We ran r2SCAN on Ca₃Ga₂Ge₄O₁₄ (calcium gallogermanate) (space group No. 5) and found that its electron effective mass at 11° from the normal to the ab plane is 0.38 m_0, its effective mass of electrons along the crystallographic b axis is 0.40 m_0 and its effective mass mn* for electrons 11° away from the a axis is 0.41 m_0.
When C₇H₁₃NO₂ (space group No. 2) is calculated with r2SCAN+rVV10, the electron effective mass at 2° from [11̄0] is 1.3 m_0, the electron effective mass at 16° from [110] is 5.1 m_0 and the electron effective mass at 3° from the normal to the ab plane is 31 m_0.
We ran r2SCAN+U on Ni2ScTaO6 (space group R3) and found that its ab-plane effective electron mass is 5.8 m_0 and its electron effective mass along c is 3.8 m_0.
We ran r2SCAN on SrYO₄B (space group No. 62) and found that its effective mass of electrons along the crystallographic b axis is 0.41 m_0, its electron effective mass along c is 0.70 m_0 and its electron mass parallel to the a-axis is 0.71 m_0.
When PtBaP₂O₇ (space group No. 62) is calculated with r2SCAN, the effective mass of electrons along the crystallographic b axis is 3.2 m_0, the electron effective mass along c is 11 m_0 and the electron mass parallel to the a-axis is 26 m_0.
When LaPdSbO6 (space group P-31c) is calculated with r2SCAN, the ab-plane effective electron mass is 2.9 m_0 and the electron effective mass along c is 4.0 m_0.
When BiCaCsO₃ (space group No. 11) is calculated with r2SCAN+rVV10, the effective mass of electrons along the crystallographic b axis is 1.8 m_0, the effective mass mn* for electrons 5° away from the a axis is 1.8 m_0 and the electron effective mass at 5° from the normal to the ab plane is 2.1 m_0.
When AgCa₂SbS₄ (space group No. 42) is calculated with r2SCAN, the electron mass parallel to the a-axis is 0.32 m_0, the electron effective mass along c is 0.35 m_0 and the effective mass of electrons along the crystallographic b axis is 5.0 m_0.
When RhNiF₄ (space group No. 2) is calculated with r2SCAN+U, the electron effective mass at 29° from [111̄] is 1.3 m_0, the electron effective mass at 12° from [011] is 3.7 m_0 and the electron effective mass at 11° from [11̄1] is 15 m_0.
When C12H8B2I2 (space group C2/m) is calculated with r2SCAN+rVV10, the electron mass 2° off the c-axis is 0.60 m_0, the effective mass of electrons along the crystallographic b axis is 2.1 m_0 and the electron mass in a direction 2° away from the perpendicular to the b–c plane is 4.3 m_0.
We ran r2SCAN on batisite (Ti₂BaNa₂Si₄O₁₄) (space group No. 46) and found that its electron mass parallel to the a-axis is 8.2 m_0 and its effective mass of electrons along the crystallographic b axis is 25 m_0.
We ran r2SCAN+rVV10 on C₁₀H₁₆Ga₂ (space group No. 14) and found that its electron mass parallel to the a-axis is 0.67 m_0, its effective mass of electrons along the crystallographic b axis is 2.5 m_0 and its electron effective mass perpendicular to the ab plane is 8.0 m_0.
When InPbCl₃ (space group No. 148) is calculated with r2SCAN+rVV10, the ab-plane effective electron mass is 3.9 m_0 and the electron effective mass along c is 0.60 m_0.
When HoRbO₂ (space group No. 166) is calculated with r2SCAN, the ab-plane effective electron mass is 0.55 m_0 and the electron effective mass along c is 0.64 m_0.
We ran r2SCAN on Al₂Sr₃N₄ (space group No. 52) and found that its effective mass of electrons along the crystallographic b axis is 0.33 m_0, its electron mass parallel to the a-axis is 0.42 m_0 and its electron effective mass along c is 0.43 m_0.
We ran r2SCAN+rVV10 on BiAcTl₂S₄ (space group No. 10) and found that its effective mass of electrons along the crystallographic b axis is 0.15 m_0, its effective mass of electrons in the [101] direction is 0.22 m_0 and its electron effective mass at 3° from [101̄] is 0.96 m_0.
When SOF₉As (space group No. 62) is calculated with r2SCAN+rVV10, the electron mass parallel to the a-axis is 0.96 m_0, the effective mass of electrons along the crystallographic b axis is 1.0 m_0 and the electron effective mass along c is 1.1 m_0.
When GaLa₂SbO₇ (space group No. 74) is calculated with r2SCAN, the electron mass parallel to the a-axis is 0.36 m_0, the electron effective mass along c is 0.38 m_0 and the effective mass of electrons along the crystallographic b axis is 0.39 m_0.
When BaNa₆O₄ (space group No. 137) is calculated with r2SCAN, the ab-plane effective electron mass is 0.42 m_0 and the electron effective mass along c is 0.43 m_0.
We ran r2SCAN+rVV10 on YCeNa₂Se₄ (space group No. 10) and found that its electron mass in a direction 2° away from the perpendicular to the b–c plane is 0.84 m_0, its effective mass of electrons along the crystallographic b axis is 0.89 m_0 and its electron mass 2° off the c-axis is 0.97 m_0.
We ran r2SCAN on Nd₆N₃S₄Cl (space group No. 62) and found that its effective mass of electrons along the crystallographic b axis is 0.90 m_0, its electron mass parallel to the a-axis is 2.1 m_0 and its electron effective mass along c is 3.0 m_0.
When Na2HfWO6 (space group R-3) is calculated with r2SCAN, the ab-plane effective electron mass is 0.61 m_0 and the electron effective mass along c is 0.57 m_0.
We ran r2SCAN+rVV10 on K2TeI6 (space group P21/c) and found that its effective mass of electrons along the crystallographic b axis is 0.58 m_0, its electron effective mass at 4° from the normal to the ab plane is 0.72 m_0 and its effective mass mn* for electrons 4° away from the a axis is 1.2 m_0.
We ran r2SCAN+rVV10 on C₁₆H₁₂Br₂N₄O (space group No. 43) and found that its electron effective mass along c is 4.6 m_0, its electron mass parallel to the a-axis is 16 m_0 and its effective mass of electrons along the crystallographic b axis is 17 m_0.
We ran r2SCAN on Sc₂Cu₃RbS₅ (space group No. 63) and found that its electron mass parallel to the a-axis is 0.55 m_0, its effective mass of electrons along the crystallographic b axis is 4.0 m_0 and its electron effective mass along c is 35 m_0.
We ran r2SCAN on Pb₂CsO₄ (space group No. 160) and found that its ab-plane effective electron mass is 0.70 m_0 and its electron effective mass along c is 24 m_0.
We ran r2SCAN on Cs₂CuSe₂O₆ (space group No. 12) and found that its effective mass of electrons along the crystallographic b axis is 6.3 m_0 and its electron effective mass perpendicular to the ab plane is 38 m_0.
When Zn₃CaO₄ (space group No. 8) is calculated with r2SCAN, the effective mass of electrons along the crystallographic b axis is 0.25 m_0, the electron effective mass at 7° from the normal to the ab plane is 0.26 m_0 and the effective mass mn* for electrons 7° away from the a axis is 0.29 m_0.
When InAgRb₂Cl₆ (space group No. 148) is calculated with r2SCAN+rVV10, the ab-plane effective electron mass is 0.38 m_0 and the electron effective mass along c is 0.35 m_0.
When Cr₂TbKO₈ (space group No. 19) is calculated with r2SCAN, the effective mass of electrons along the crystallographic b axis is 12 m_0 and the electron mass parallel to the a-axis is 27 m_0.
We ran r2SCAN+rVV10 on K2BeSiSe4 (space group Fddd) and found that its electron mass parallel to the a-axis is 0.63 m_0, its electron effective mass along c is 1.9 m_0 and its effective mass of electrons along the crystallographic b axis is 2.1 m_0.
We ran r2SCAN+rVV10 on RbAgSrCl4 (space group P21/m) and found that its electron mass 13° off the c-axis is 0.45 m_0, its effective mass of electrons along the crystallographic b axis is 0.46 m_0 and its electron mass in a direction 13° away from the perpendicular to the b–c plane is 0.51 m_0.